Q: What does r²SCAN give for Ru2WGa (Fm-3m)?
A: The L* value is 79, the a* is 0.00, the b* is -4 and the colour coordinate C* (CIELAB) is 4.

Q: What does r²SCAN give for tr6-CaGe2?
A: The L* value is 75, the a* is -2, the b* is -5 and the colour coordinate C* (CIELAB) is 5.

Q: What does r²SCAN give for La2YScS4 (P2/m)?
A: The L* value is 73, the a* is 13, the b* is 36 and the colour coordinate C* (CIELAB) is 39.

Q: What does r²SCAN give for In4 Ru1 Y1 (No. 51)?
A: The L* value is 79, the a* is 0.00, the b* is 4 and the colour coordinate C* (CIELAB) is 4.

Q: What does r²SCAN give for La8RhIn2 (C2/m)?
A: The L* value is 82, the a* is 0.00, the b* is 0.00 and the colour coordinate C* (CIELAB) is 0.00.

Q: What does r²SCAN give for Ir1 La2 Si3 (No. 191)?
A: The L* value is 76, the a* is -2, the b* is 7 and the colour coordinate C* (CIELAB) is 7.

Q: What does r²SCAN give for Ga1 Li1 Sr1 (No. 139)?
A: The L* value is 78, the a* is 0.00, the b* is -1 and the colour coordinate C* (CIELAB) is 1.

Q: What does r²SCAN give for Hf1 In2 Zr1 (No. 123)?
A: The L* value is 74, the a* is 1, the b* is 2 and the colour coordinate C* (CIELAB) is 3.

Q: What does r²SCAN give for Er1 Ru1 Si1 (No. 62)?
A: The L* value is 74, the a* is 2, the b* is 2 and the colour coordinate C* (CIELAB) is 3.

Task: estimate the r²SCAN result for B1 Ge1 Ta4 (No. 124).
Answer: L* value 78, a* 0.00, b* 3 and colour coordinate C* (CIELAB) 3

Task: estimate the r²SCAN result for Sc3RuPt2Ge3 (Amm2).
Answer: L* value 73, a* 2, b* -1 and colour coordinate C* (CIELAB) 2

Q: What does r²SCAN give for Cr2 Er1 Si2 (No. 139)?
A: The L* value is 77, the a* is 3, the b* is 10 and the colour coordinate C* (CIELAB) is 10.